Crystal	Case	Theory	Remark	Result
gas-phase reaction Al(CH2CHCH2)Cl2 → Al(CH2CHCH)Cl + HCl	-	transition-state theory on r2SCAN-D4//PBE0-D3(BJ) with Lindemann falloff	the same calculation in ωB97M-V missed its lab check on main-group rates; the saddle lies below the separated products	log10 of the first-order rate constant in s⁻¹ at 300 °C under 100 Pa of N2 -7.3
outward H diffusion at Al(111)	absorbed H (up to 2.15 Å deep) to adsorbed, each in its lowest-energy site, 2.0 atoms/nm², over-barrier hopping only	RPBE + harmonic transition-state theory on rescaled rev-vdW-DF2 geometries and vibrations	-	rate constant at 200 °C expressed as log₁₀(k/s⁻¹) 12.5; rate constant at 300 °C expressed as log₁₀(k/s⁻¹) 12.7; rate constant at 400 °C expressed as log₁₀(k/s⁻¹) 12.8